When KSr9Ti6V4N20 (space group #1) is calculated with DFT-r2SCAN, the density is 4.66 g/cm^3, the energy above the convex hull of competing phases is 43 meV atom⁻¹ and the cohesive energy is 5.43 eV atom⁻¹.
When Ta2PtSn3 (space group #164) is calculated with DFT-r2SCAN, the density is 10.82 g/cm^3, the energy above the convex hull of competing phases is 98 meV atom⁻¹, the cohesive energy is 5.42 eV atom⁻¹ and the density of states at the Fermi level is 0.53 per eV per atom.
When Th2ZrNbSb2 (space group #115) is calculated with DFT-r2SCAN, the enthalpy of formation is -0.68 eV atom⁻¹.
When Mn2Co4SiAs (space group #11) is calculated with DFT-r2SCAN, the density is 7.60 g/cm^3, the energy above the convex hull of competing phases is 239 meV atom⁻¹, the cohesive energy is 4.24 eV atom⁻¹ and the density of states at the Fermi level is 0.58 per eV per atom.